Relaxed structures from a DFT study of these cases:
- C on O's site with added H near the interface of amorphous Al2O3 on amorphous InGa3Zn2O8
- C on O's site near the interface of amorphous Al2O3 on amorphous InGa3Zn2O8

They can include metastable forms and reference structures, such as a clean host or a free molecule. Learned potentials proposed many of the starting structures, and made any amorphous part.

A periodic cell (Al52CGa30HIn10O157Zn20, charge +5), relaxed in r2SCAN:
271
Lattice="11 0 0 0 11 0 0 0 25.3497" pbc="T T T"
Ga 8.436 3.769 0.098
O 0.332 10.033 0.209
In 2.491 3.936 0.3
O 7.8 9.278 0.262
Zn 7.317 0.228 0.519
Zn 3.642 0.914 0.705
O 9.098 5.41 0.775
Ga 9.597 9.215 0.785
Ga 5.556 5.042 1.037
In 10.981 6.278 1.044
Ga 3.179 7.292 1.002
O 3.731 5.551 1.073
O 6.455 6.821 1.138
O 5.76 3.148 1.254
O 1.465 7.896 1.324
O 8.964 2.867 1.627
Zn 10.902 2.974 1.578
O 0.365 1.07 1.683
O 2.969 2.466 1.7
Zn 1.341 10.153 1.867
O 9.046 10.6 2.055
O 6.351 0.446 2.17
O 0.652 4.634 2.238
Zn 8.271 6.481 2.161
O 9.797 7.843 2.155
O 4.277 8.128 2.334
O 3.04 10.921 2.465
Ga 6.096 2.161 2.74
Ga 5.71 7.131 2.949
Ga 10.174 0.629 3.11
O 5.572 5.302 3.056
Zn 8.807 3.757 3.32
In 7.4 10.064 3.294
Ga 2.852 1.885 3.423
Ga 3.957 9.624 3.367
O 7.282 7.986 3.459
O 0.29 9.946 3.591
Ga 10.601 8.177 3.749
O 8.708 5.568 3.917
O 4.664 2.216 3.991
O 7.321 2.701 3.988
Zn 4.167 4.467 3.983
Ga 0.982 4.839 3.973
O 10.31 2.223 4.055
O 0.778 6.768 4.179
O 2.375 3.558 4.27
O 5.45 10.165 4.314
O 8.686 0.017 4.762
O 3.063 8.944 4.854
Zn 1.624 10.217 4.963
O 2.727 0.849 5.141
Zn 2.373 7.238 5.242
Ga 7.861 1.63 5.325
In 7.754 6.765 5.306
O 5.63 7.324 5.335
O 9.6 8.117 5.323
O 3.382 5.603 5.413
Ga 4.63 1.21 5.612
O 0.397 4.597 5.731
Ga 5.505 9.087 5.816
Zn 10.57 2.796 5.886
Zn 10.729 6.398 6.148
O 6.381 1.016 6.248
In 9.199 9.882 6.509
O 8.839 2.453 6.623
In 2.405 4.026 6.558
O 0.5 10.371 6.598
Zn 4.545 6.438 6.772
O 7.141 9.236 6.756
O 3.985 2.532 6.875
O 6.269 5.338 6.955
O 1.301 7.256 7.004
O 4.651 10.29 6.973
Zn 1.868 0.829 7.064
O 8.985 6.25 7.14
O 0.969 2.522 7.364
H 9.041 7.149 7.516
Ga 0.729 8.867 7.67
Ga 6.501 10.713 7.793
C 6.246 4.731 8.051
O 3.222 5.305 8.07
O 8.472 0.037 8.244
O 9.973 8.721 8.248
O 4.413 7.795 8.353
Ga 4.335 1.855 8.544
In 8.042 2.208 8.515
O 7.31 4.246 8.583
Ga 3.875 9.642 8.581
O 3.078 0.502 8.661
O 6.081 1.345 8.825
Zn 2.496 7 8.846
O 2.06 9.114 8.868
Zn 8.992 5.266 9.009
Ga 0.287 2.645 9.126
Ga 4.599 4.724 9.159
O 9.605 3.341 9.416
O 5.686 9.892 9.495
O 0.083 0.814 9.613
O 4.177 3.085 9.886
O 1.445 3.864 9.876
O 10.378 6.345 9.893
O 7.847 7.056 9.853
Ga 9.472 7.941 9.878
Ga 9.451 10.975 9.917
In 5.889 7.813 10.008
Zn 1.794 10.931 10.123
O 4.885 5.949 10.464
O 8.148 1.168 10.578
Zn 6.225 0.47 10.678
O 2.133 6.845 10.831
Ga 2.711 3.138 11.023
O 9.704 9.453 10.957
In 0.543 5.327 11.234
O 3.002 9.763 11.158
O 2.202 1.46 11.452
In 9.117 2.619 11.785
Ga 3.692 6.183 11.812
Zn 7.725 6.369 11.925
Ga 2.138 8.438 12.036
O 5.173 1.073 12.122
O 10.921 3.503 12.104
O 8.173 4.535 12.138
O 6.085 7.563 12.069
O 3.125 4.46 12.234
Zn 3.578 0.105 12.486
O 10.166 0.888 12.767
Ga 0.946 1.278 12.857
Ga 9.831 9.17 12.915
O 3.429 7.507 13.042
O 8.502 7.895 13.013
O 0.551 8.312 12.988
O 0.552 5.634 13.291
Ga 6.147 1.818 13.479
O 1.908 10.801 13.476
O 7.997 2.1 13.626
O 5.98 3.66 13.599
Ga 6.742 8.459 13.556
Zn 4.135 4.048 13.819
Al 7.801 4.093 13.842
O 6.613 10.247 13.816
Al 0.157 4.01 13.91
O 1.316 2.619 13.992
Al 0.667 7.038 14.302
O 9.725 10.02 14.531
O 9.494 3.974 14.589
Ga 9.387 0.906 14.652
O 7.478 5.631 14.746
Al 3.75 7.499 14.891
O 4.215 5.696 14.968
O 5.793 7.646 15.026
O 3.426 9.3 15.105
O 5.5 1.405 15.193
Al 2.029 10.403 15.185
O 2.085 6.792 15.256
O 10.335 7.262 15.379
Al 6.466 10.91 15.421
O 3.281 3.409 15.513
Al 5.878 5.809 15.614
O 0.837 4.266 15.728
Al 8.762 6.492 15.735
Al 1.487 2.465 15.798
Al 2.518 5.114 15.827
O 10.531 1.885 15.882
O 8.067 0.384 15.986
O 2.315 0.911 16.026
Al 9.984 8.967 16.038
O 8.286 8.222 16.089
O 0.728 9.584 16.075
Al 4.78 2.723 16.228
Al 9.796 3.536 16.391
O 5.834 4.145 16.471
O 5.766 9.794 16.552
Al 6.641 8.222 16.742
Al 4.106 9.343 16.757
O 9.022 5.17 16.921
O 8.117 2.867 16.979
O 4.083 7.609 16.955
O 6.729 6.385 17.166
Al 7.35 4.422 17.376
Al 8.035 1.224 17.546
O 2.617 5.283 17.569
O 4.334 1.948 17.698
O 1.601 2.562 17.735
O 2.958 10.166 17.677
Al 1.205 9.585 17.811
Al 2.725 0.998 17.917
Al 2.947 6.94 18.143
O 10.267 9.105 18.127
O 10.38 3.461 18.199
O 1.479 7.914 18.28
O 6.588 0.633 18.366
Al 1.347 4.295 18.417
O 9.435 0.811 18.535
O 6.956 8.546 18.467
O 0.994 0.207 18.572
Al 10.998 1.795 18.55
O 0.263 5.66 18.786
Al 7.356 6.844 18.93
Al 9.556 5.02 18.99
Al 10.847 7.404 19.013
O 7.575 4.76 19.1
O 9.102 6.827 19.055
Al 5.157 1.562 19.233
Al 6.472 10.068 19.372
Al 9.534 10.231 19.381
O 3.432 0.913 19.702
O 3.637 6.761 19.735
O 4.855 9.322 19.707
O 2.178 4.155 20.046
O 0.608 1.907 20.241
O 5.954 2.926 20.165
O 6.124 6.474 20.153
O 8.028 10.034 20.274
Al 1.143 0.151 20.467
Al 6.238 4.717 20.531
O 5.743 0.445 20.643
O 2.24 9.702 20.624
O 0.203 7.512 20.747
Al 5.023 7.816 20.685
Al 3.909 10.467 20.702
O 9.79 4.708 20.758
Al 3.098 5.494 20.813
O 10.569 10.354 20.764
Al 1.524 2.983 21.231
Al 6.58 1.789 21.463
Al 0.181 5.77 21.514
Al 1.82 8.121 21.544
O 4.533 4.728 21.557
O 1.918 6.255 21.838
O 6.285 8.556 21.82
O 8.285 2.208 21.86
Al 7.7 9.515 21.945
Al 8.838 3.951 22.03
O 3.716 8.05 21.958
O 7.257 4.817 22.052
O 2.885 2.396 22.247
O 1.155 0.419 22.282
O 0.667 4.01 22.31
Al 10.749 10.196 22.556
O 4.036 10.833 22.557
Al 4.263 3.388 22.685
O 9.242 9.04 22.705
O 7.204 0.028 22.929
O 5.724 2.415 22.874
O 10.254 5.973 23.024
O 0.953 8.875 23.023
Al 2.632 0.802 23.056
Al 8.534 1.325 23.419
Al 6.745 5.704 23.503
Al 9.484 7.45 23.496
Al 4.332 7.985 23.57
Al 5.495 10.736 23.592
O 10.059 0.509 23.83
O 9.334 3.648 23.76
Al 0.04 4.303 23.898
O 5.361 6.641 24.027
O 7.839 7.022 23.965
O 4.156 3.506 24.448
O 5.451 9.149 24.39
O 2.212 0.677 24.745
O 2.939 8.091 24.689
O 7.625 1.909 24.839
Al 5.826 2.614 24.761
O 6.712 4.438 24.807
Al 1.148 8.547 24.763
O 1.117 5.323 24.917
O 5.244 0.851 24.971
O 0.545 2.802 24.998
O 10.412 7.843 24.959
Al 6.688 7.956 24.998
Al 0.445 0.929 25.111

A periodic cell (Al52CGa30HIn10O157Zn20, charge +4, net moment 1 μB), relaxed in r2SCAN:
271
Lattice="11 0 0 0 11 0 0 0 25.3497" pbc="T T T"
Ga 8.43 3.783 0.1
O 7.814 9.283 0.245
O 0.332 10.032 0.199
In 2.487 3.948 0.313
Zn 7.405 0.255 0.555
Zn 3.638 0.916 0.709
O 9.095 5.423 0.765
Ga 9.604 9.212 0.782
In 10.982 6.277 1.044
Ga 3.189 7.303 1.007
Ga 5.556 5.061 1.057
O 3.729 5.56 1.064
O 6.447 6.832 1.146
O 5.757 3.162 1.252
O 1.466 7.896 1.309
O 8.954 2.876 1.621
Zn 10.895 2.968 1.593
O 0.352 1.066 1.676
O 2.959 2.469 1.697
Zn 1.335 10.161 1.865
O 9.036 10.62 2.026
O 9.807 7.848 2.147
O 6.355 0.46 2.157
O 0.668 4.629 2.22
Zn 8.261 6.495 2.158
O 4.284 8.129 2.336
O 3.04 10.92 2.441
Ga 6.094 2.17 2.737
Ga 5.701 7.136 3.02
Ga 10.165 0.624 3.12
O 5.57 5.301 3.056
Zn 8.813 3.761 3.327
In 7.391 10.072 3.293
Ga 2.843 1.894 3.424
O 7.304 7.997 3.442
Ga 3.948 9.631 3.357
O 0.284 9.952 3.581
Ga 10.612 8.173 3.745
O 8.713 5.576 3.904
O 4.662 2.228 3.985
O 10.316 2.241 4.033
O 7.319 2.71 3.985
Zn 4.182 4.452 4.003
Ga 0.987 4.842 3.962
O 0.798 6.768 4.152
O 2.374 3.564 4.266
O 5.439 10.185 4.304
O 8.701 0.031 4.733
O 3.059 8.948 4.844
Zn 1.616 10.217 4.967
O 2.723 0.851 5.121
Zn 2.376 7.238 5.24
Ga 7.861 1.635 5.32
In 7.775 6.782 5.309
O 5.609 7.33 5.253
O 9.621 8.111 5.324
O 3.389 5.601 5.418
Ga 4.629 1.199 5.602
O 0.394 4.601 5.718
Ga 5.49 9.086 5.796
Zn 10.574 2.797 5.876
O 6.386 1.009 6.238
Zn 10.74 6.396 6.151
In 9.203 9.886 6.497
O 8.843 2.456 6.617
In 2.401 4.026 6.559
O 0.497 10.374 6.599
O 7.134 9.22 6.728
Zn 4.543 6.462 6.756
O 3.987 2.528 6.865
O 6.274 5.401 6.962
O 1.308 7.258 7
O 4.648 10.293 6.961
Zn 1.866 0.83 7.06
O 9.004 6.255 7.154
O 0.961 2.522 7.362
H 9.07 7.158 7.524
Ga 0.729 8.868 7.672
Ga 6.504 10.704 7.781
C 6.253 4.751 8.036
O 3.212 5.298 8.079
O 8.466 0.029 8.237
O 4.42 7.791 8.329
O 9.973 8.721 8.26
Ga 4.336 1.847 8.533
In 8.041 2.201 8.509
O 7.321 4.25 8.54
Ga 3.875 9.639 8.569
O 3.074 0.5 8.663
O 6.082 1.338 8.818
Zn 2.494 6.997 8.836
O 2.063 9.104 8.874
Zn 9.012 5.259 8.996
Ga 0.282 2.635 9.124
Ga 4.605 4.722 9.14
O 9.599 3.336 9.427
O 5.681 9.886 9.488
O 0.076 0.808 9.632
O 4.193 3.083 9.878
O 1.443 3.85 9.882
O 10.391 6.334 9.904
O 7.857 7.04 9.872
Ga 9.484 7.931 9.885
Ga 9.444 10.956 9.911
In 5.9 7.809 9.992
Zn 1.79 10.92 10.119
O 4.9 5.942 10.453
O 8.145 1.155 10.583
Zn 6.223 0.462 10.669
O 2.146 6.839 10.834
Ga 2.729 3.133 11.01
O 9.702 9.442 10.977
In 0.559 5.316 11.237
O 2.993 9.76 11.171
O 2.21 1.462 11.457
In 9.112 2.617 11.772
Ga 3.713 6.184 11.803
Zn 7.725 6.359 11.91
Ga 2.137 8.423 12.032
O 5.175 1.069 12.125
O 10.916 3.5 12.116
O 8.165 4.525 12.149
O 6.078 7.552 12.068
O 3.134 4.459 12.227
Zn 3.572 0.107 12.479
O 10.165 0.904 12.791
Ga 0.947 1.29 12.853
Ga 9.826 9.15 12.917
O 3.428 7.494 13.049
O 8.499 7.87 13.034
O 0.556 8.306 13.003
O 0.564 5.627 13.301
Ga 6.146 1.818 13.477
O 1.903 10.813 13.485
O 7.993 2.103 13.636
O 5.973 3.658 13.619
Ga 6.738 8.445 13.55
Zn 4.123 4.045 13.816
Al 7.8 4.083 13.849
O 6.615 10.231 13.821
Al 0.155 4.006 13.913
O 1.318 2.623 14.002
Al 0.673 7.032 14.307
O 9.721 10.009 14.532
Ga 9.393 0.903 14.648
O 9.496 3.977 14.601
O 7.477 5.617 14.763
Al 3.75 7.493 14.891
O 4.212 5.689 14.979
O 5.791 7.636 15.031
O 3.421 9.294 15.11
O 5.502 1.397 15.196
Al 2.026 10.403 15.183
O 2.086 6.789 15.271
O 10.34 7.255 15.384
Al 6.47 10.903 15.419
O 3.281 3.404 15.52
Al 5.875 5.8 15.621
O 0.837 4.262 15.744
Al 8.767 6.484 15.733
Al 1.487 2.462 15.803
Al 2.52 5.11 15.834
O 10.533 1.882 15.893
O 8.071 0.38 15.987
O 2.315 0.907 16.034
Al 9.983 8.962 16.035
O 8.288 8.21 16.099
O 0.725 9.585 16.079
Al 4.782 2.716 16.227
Al 9.801 3.536 16.396
O 5.831 4.138 16.483
O 5.767 9.79 16.552
Al 6.639 8.214 16.742
Al 4.106 9.341 16.758
O 9.023 5.17 16.931
O 8.12 2.866 16.985
O 4.087 7.608 16.964
O 6.723 6.378 17.175
Al 7.35 4.42 17.38
Al 8.038 1.221 17.545
O 2.621 5.279 17.576
O 4.336 1.942 17.699
O 1.604 2.559 17.741
O 2.96 10.163 17.682
Al 1.206 9.584 17.812
Al 2.727 0.995 17.92
Al 2.946 6.939 18.145
O 10.268 9.103 18.133
O 10.384 3.46 18.204
O 1.48 7.914 18.281
O 6.591 0.63 18.365
Al 1.339 4.296 18.412
O 9.438 0.81 18.536
O 6.954 8.543 18.468
O 0.995 0.204 18.575
Al 0.001 1.793 18.55
O 0.256 5.666 18.764
Al 7.353 6.842 18.933
Al 9.555 5.023 18.986
Al 10.845 7.405 19.012
O 7.576 4.757 19.104
O 9.098 6.829 19.064
Al 5.159 1.559 19.234
Al 6.473 10.065 19.374
Al 9.537 10.232 19.384
O 3.431 0.912 19.704
O 3.628 6.763 19.74
O 4.852 9.321 19.704
O 2.162 4.162 20.048
O 6.114 6.468 20.147
O 0.607 1.904 20.242
O 5.955 2.921 20.166
O 8.03 10.039 20.273
Al 1.145 0.149 20.469
Al 6.235 4.712 20.534
O 5.741 0.442 20.639
O 2.242 9.701 20.624
O 0.21 7.505 20.745
Al 5.022 7.816 20.684
Al 3.912 10.467 20.707
O 9.797 4.708 20.751
Al 3.092 5.494 20.816
O 10.572 10.352 20.767
Al 1.519 2.983 21.232
Al 6.58 1.78 21.471
Al 0.181 5.769 21.522
Al 1.823 8.121 21.546
O 4.528 4.724 21.55
O 1.918 6.254 21.849
O 6.294 8.554 21.803
O 8.286 2.219 21.852
Al 7.699 9.523 21.947
Al 8.84 3.964 22.028
O 3.719 8.055 21.957
O 7.257 4.827 22.05
O 2.884 2.397 22.242
O 1.159 0.418 22.28
O 0.661 4.008 22.313
Al 10.75 10.197 22.561
O 4.041 10.836 22.559
Al 4.259 3.39 22.687
O 9.241 9.042 22.703
O 7.2 0.045 22.913
O 5.724 2.425 22.872
O 10.23 5.967 23.015
O 0.955 8.875 23.021
Al 2.635 0.805 23.06
Al 8.54 1.349 23.416
Al 6.74 5.708 23.506
Al 9.476 7.45 23.498
Al 4.335 7.992 23.571
Al 5.498 10.75 23.609
O 10.058 0.516 23.823
O 9.329 3.635 23.756
Al 0.038 4.285 23.907
O 5.353 6.641 24.017
O 7.832 7.028 23.966
O 4.147 3.513 24.444
O 5.46 9.153 24.382
O 2.207 0.681 24.743
O 2.946 8.102 24.687
O 7.621 1.912 24.837
Al 5.817 2.622 24.768
O 6.711 4.442 24.802
Al 1.152 8.544 24.764
O 1.11 5.324 24.905
O 5.224 0.871 24.965
O 0.537 2.8 24.999
O 10.417 7.839 24.95
Al 6.691 7.962 25.013
Al 0.442 0.931 25.116

A periodic cell (Al52CGa30HIn10O157Zn20, charge +5), relaxed in r2SCAN:
271
Lattice="11 0 0 0 11 0 0 0 25.3497" pbc="T T T"
Ga 8.343 3.732 0.116
O 7.747 9.301 0.311
O 0.358 9.83 0.267
In 2.514 3.775 0.373
Zn 7.21 0.253 0.49
Zn 3.669 0.595 0.72
O 5.595 7.067 0.748
Ga 9.577 9.096 0.802
Ga 5.626 5.162 0.98
Ga 3.519 7.224 1.039
O 8.887 5.301 1.145
O 5.839 3.187 1.214
In 10.92 6.128 1.155
O 3.697 5.286 1.35
O 1.563 7.606 1.336
O 8.975 2.658 1.537
Zn 10.921 2.805 1.6
O 0.455 0.951 1.702
O 3.081 2.269 1.774
Zn 1.513 9.618 1.866
O 3.341 10.114 1.925
O 9.059 10.456 2.071
O 6.362 0.463 2.232
O 9.783 7.752 2.21
O 0.667 4.431 2.32
Zn 8.205 6.444 2.546
Ga 6.057 2.177 2.683
O 4.024 7.703 2.857
Ga 10.339 0.328 3.022
Zn 8.685 3.738 2.988
O 5.91 5.359 2.951
In 7.354 9.905 3.221
Zn 4.139 4.572 3.263
O 7.205 7.852 3.324
Ga 2.862 1.882 3.528
O 0.388 9.783 3.564
Ga 5.602 7.061 3.669
Ga 3.867 9.784 3.651
Ga 10.517 8.126 3.839
O 4.653 2.659 3.945
Zn 2.512 7.198 3.925
O 8.899 5.246 4.033
Ga 1.031 4.771 4.056
O 0.693 6.702 4.087
O 10.029 1.748 4.18
O 7.221 2.624 4.152
O 5.562 9.833 4.343
O 2.936 0.306 4.383
O 1.732 2.888 4.61
O 2.867 5.249 4.582
O 8.583 10.633 4.831
Ga 8.356 1.444 5.144
O 2.906 8.745 5.075
Zn 1.567 10.18 5.125
Ga 5.697 2.498 5.526
O 5.232 7.239 5.526
O 9.924 8.035 5.559
Zn 0.059 2.462 5.698
O 0.21 4.611 5.774
In 8.825 4.609 5.913
Ga 5.601 9.001 5.983
Zn 0.064 6.544 6.207
O 6.823 1.263 6.348
In 2.518 3.921 6.383
O 6.584 4.351 6.418
O 9.14 2.621 6.505
Zn 3.494 7.221 6.48
In 9.132 9.649 6.6
O 4.285 2.738 6.729
O 0.435 10.41 6.656
O 7.132 9.149 7.041
O 4.802 10.342 7.053
H 8.773 6.785 7.337
O 1.502 7.314 7.273
O 1.144 2.515 7.433
O 9.301 5.977 7.421
O 3.278 5.45 7.608
C 6.384 4.52 7.673
Zn 1.51 0.61 7.771
Ga 0.755 8.898 7.762
Ga 6.535 10.791 7.802
O 8.622 0.1 8.206
Ga 4.486 1.944 8.38
In 8.168 2.196 8.391
O 4.206 7.997 8.367
O 10.037 8.763 8.381
O 7.339 4.272 8.485
Ga 3.897 9.834 8.63
Ga 4.693 4.916 8.669
O 3.249 0.696 8.785
O 6.192 1.415 8.829
O 1.977 9.618 8.869
Zn 2.582 6.928 8.962
Ga 0.389 2.841 9.156
O 9.65 3.389 9.396
Zn 9.041 5.288 9.361
O 0.213 0.943 9.574
O 4.266 3.334 9.557
O 5.767 9.959 9.584
In 5.928 7.877 9.819
Ga 9.574 0.032 9.885
O 1.572 4.052 9.86
O 7.874 7.094 9.861
Ga 9.511 7.989 9.964
O 4.878 6.052 10.077
O 10.37 6.412 10.238
Zn 1.956 0.084 10.33
O 8.264 1.215 10.541
Zn 6.339 0.541 10.696
O 2.288 6.945 10.85
Ga 2.979 3.308 10.876
O 9.761 9.541 10.987
O 3.115 9.806 11.242
In 0.786 5.424 11.342
O 2.34 1.69 11.447
In 9.19 2.666 11.774
Ga 4.113 6.366 11.779
Zn 7.741 6.376 11.874
O 5.902 7.369 12
O 5.217 1.222 12.066
O 10.982 3.6 12.095
O 3.383 4.63 12.104
O 8.18 4.553 12.075
Ga 2.21 8.469 12.08
Zn 3.719 0.149 12.564
O 10.267 1.02 12.776
Ga 1.05 1.459 12.825
O 8.373 7.983 12.855
Ga 9.82 9.165 12.895
O 0.58 8.354 13.002
O 3.449 7.523 13.093
Ga 6.15 1.97 13.444
O 0.668 5.683 13.378
O 1.976 10.947 13.448
Ga 6.62 8.424 13.478
O 8.005 2.165 13.573
O 5.987 3.794 13.607
O 6.469 10.215 13.707
Zn 4.088 4.128 13.815
Al 7.832 4.161 13.807
Al 0.183 4.076 13.932
O 1.392 2.75 14.008
Al 0.7 7.112 14.355
O 9.699 10.059 14.47
Ga 9.424 0.963 14.604
O 9.512 4.016 14.559
O 7.505 5.708 14.691
Al 3.748 7.543 14.929
O 4.201 5.737 15.008
O 5.765 7.662 14.987
O 5.496 1.451 15.123
O 3.408 9.354 15.105
Al 2.031 10.483 15.153
O 2.087 6.864 15.346
O 10.297 7.327 15.341
Al 6.447 10.929 15.311
O 3.298 3.461 15.525
Al 5.894 5.825 15.577
O 10.554 1.926 15.837
Al 1.512 2.52 15.812
O 0.838 4.308 15.788
Al 8.727 6.558 15.765
O 8.048 0.425 15.889
Al 2.532 5.165 15.86
O 2.336 0.968 16.021
Al 9.963 9.037 16.011
O 0.711 9.667 16.03
O 8.265 8.3 16.065
Al 4.796 2.753 16.21
Al 9.813 3.567 16.372
O 5.863 4.17 16.435
O 5.764 9.842 16.481
Al 6.62 8.272 16.724
Al 4.107 9.414 16.757
O 8.134 2.877 16.95
O 9.013 5.189 16.888
O 4.11 7.678 16.97
O 6.76 6.432 17.101
Al 7.363 4.425 17.356
Al 8.027 1.222 17.487
O 2.65 5.314 17.599
O 4.37 1.983 17.686
O 1.614 2.592 17.747
O 2.952 10.229 17.671
Al 1.204 9.646 17.773
Al 2.75 1.054 17.93
Al 2.943 6.993 18.134
O 10.26 9.143 18.072
O 10.388 3.483 18.169
O 1.483 7.978 18.229
O 6.595 0.628 18.322
Al 1.296 4.348 18.364
O 6.915 8.572 18.45
O 9.433 0.825 18.482
Al 10.991 1.823 18.546
O 0.975 0.239 18.577
O 0.215 5.735 18.578
Al 9.551 5.074 18.93
Al 7.338 6.872 18.91
Al 10.845 7.443 18.94
O 9.086 6.886 19.033
O 7.58 4.822 19.059
Al 5.21 1.578 19.223
Al 9.536 10.253 19.345
Al 6.468 10.096 19.386
O 3.478 0.957 19.688
O 4.825 9.372 19.671
O 3.562 6.814 19.758
O 6.045 2.948 20.108
O 2.01 4.239 20.056
O 6.07 6.483 20.097
O 8.047 10.05 20.235
O 0.56 1.907 20.255
Al 1.072 0.16 20.48
Al 6.24 4.733 20.5
O 5.831 0.493 20.637
O 9.872 4.701 20.649
Al 4.998 7.85 20.65
O 2.185 9.743 20.587
O 0.259 7.499 20.669
Al 3.852 10.479 20.667
Al 3.046 5.507 20.805
O 10.528 10.325 20.774
Al 1.431 3.027 21.227
Al 6.661 1.871 21.444
O 4.473 4.629 21.404
Al 0.139 5.815 21.507
Al 1.815 8.135 21.505
O 6.303 8.596 21.703
O 8.347 2.307 21.949
O 1.889 6.246 21.906
O 3.664 8.173 21.895
Al 7.712 9.537 21.898
O 7.288 4.855 22.01
Al 8.973 4.174 22.106
O 1.105 0.387 22.301
O 2.785 2.437 22.262
O 0.531 3.983 22.36
O 4.015 10.909 22.48
Al 4.22 3.394 22.644
Al 10.736 10.136 22.58
O 9.205 9.016 22.73
O 5.702 2.442 22.834
O 9.896 5.977 22.78
O 7.232 0.022 22.921
Al 2.594 0.808 23.04
O 0.935 8.797 23.039
Al 8.553 1.306 23.426
Al 6.661 5.728 23.418
O 5.096 6.373 23.501
Al 9.332 7.421 23.514
Al 4.256 7.865 23.487
Al 5.479 10.724 23.478
O 10.053 0.427 23.906
O 9.369 3.701 23.902
Al 0.12 3.962 24.021
O 7.673 7.058 24.06
O 5.385 9.102 24.211
O 4.12 3.448 24.433
O 2.249 0.541 24.727
Al 5.78 2.591 24.715
O 2.956 7.901 24.708
O 7.585 1.934 24.802
O 6.69 4.515 24.785
Al 1.158 8.327 24.759
O 5.28 0.79 24.933
O 0.636 2.58 25.045
O 1.007 5.133 25.001
O 10.358 7.661 24.972
Al 6.594 8.102 25.034
Al 0.506 0.703 25.18
